First-principles data

1. hydroxylated (0001) slab of hexagonal La$_2$O$_3$ bearing 10.0 OH per square nanometer of surface, reaction O-H* + O-AlMeCl* → (O)2AlCl* + CH4 (later ligand exchange; following O-H* + AlMe2Cl → O-AlMeCl* + CH4; the grafted Al is bonded to one O and one OH of the surface), A = 1.20 nm² per surface cell: r2SCAN+rVV10 d(H–C) at the TS (bond formed) 1.40 Å, TS bond length of the O–H bond that is cleaved 1.32 Å, TS bond length of the Al–C bond that is cleaved 2.18 Å, lower bound on ν‡ (imaginary mode, absolute value) 1340 cm⁻¹
2. β-Si$_3$N$_4$(0001) (NH$_2$: 6.0/nm², NH: 6.0/nm²), reaction N-AlEt2* + N2H4 → N-AlEt(NHNH2)* + C2H6 (co-reactant's ligand exchange; following N-H* + AlEt3 → N-AlEt2* + C2H6; the grafted Al is bonded to one N and two NH2 of the surface), in-plane supercell area of 1.50 nm²: r2SCAN+rVV10 TS bond length of the new H-C bond 1.83 Å, TS bond length of the new Al-N bond 2.01 Å, TS bond length of the scissile N-H bond 1.08 Å, TS bond length of the scissile Al-C bond 2.91 Å, imaginary wavenumber of the transition state (lower limit) 220 cm⁻¹
3. α-Al$_2$O$_3$(0001) hydroxylated to 15.3 bridging OH/nm², reaction O-H* + SnMe4 → O-SnMe3* + CH4 (first ligand exchange), in-plane supercell area of 1.37 nm²: r2SCAN+rVV10 TS bond length of the new H-C bond 1.50 Å, TS bond length of the new Sn-O bond 3.49 Å, TS bond length of the scissile O-H bond 1.16 Å, TS bond length of the scissile Sn-C bond 3.00 Å, imaginary wavenumber of the transition state (lower limit) 758 cm⁻¹
4. 2×1-reconstructed diamond(001) surface, otherwise fully H-terminated, reaction H(g) + CH3* → CH4(g) (abstraction by a radical) at a surface C atom, H on an adjacent C, 1.01 nm² surface cell: r2SCAN+rVV10 d(H–C) at the TS (bond formed) 1.45 Å, TS bond length of the C–C bond that is cleaved 1.88 Å, lower bound on ν‡ (imaginary mode, absolute value) 1290 cm⁻¹